tetragonal Fe₂Ni₃Cu [P4/mmm] was studied in MS-PBEl (remark: doubtful: it includes the strain energy of another functional's geometry), where its heat of formation equals -0.04 eV per atom.

Within r²SCAN, rhombohedral La₃MoO₆ [R-3] (remark: not the ground state; doubtful) is found to have a hole eff. mass (directional harmonic avg.) of 3.903 m0.